First-principles data

Within binary-encounter-Bethe (BEB) theory on G0W0 levels//ωB97X-D3(BJ), gaseous PtI4 (name: platinum tetraiodide) (remark: not checked against measurements) is found to have a peak value of the total electron ionisation cross-section Q_ion of 29.1 Å² and an electron impact energy at maximum σ_ion of 56 eV.